DFT-r2SCAN gives RuCu₃ [Pmmm, No. 47] an electronic density of states near the Fermi level (within about 0.2 eV) of 0.680 states/eV per atom, a mean carrier speed at the Fermi energy of 4.224 10⁵ m/s, an intraband plasma frequency ω_p (isotropic average) of 5.919 eV and an orientationally averaged ρλ figure of merit of 7.848 10⁻¹⁶ Ω m².

WC predicts that LaIrSb [P63/mmc] (on the lattice of LaNiSb) has an electronic density of states near the Fermi level (within about 0.2 eV) of 0.961 states/eV per atom.

HISS gives LaPd₂Ga [R3̄m, No. 166] an electronic density of states near the Fermi level (within about 0.2 eV) of 0.424 states/eV per atom and a mean carrier speed at the Fermi energy of 6.874 10⁵ m/s.

DFT-r2SCAN predicts that Rh₃CuTi₄ [P4/mmm, No. 123] has an electronic density of states near the Fermi level (within about 0.2 eV) of 1.015 states/eV per atom.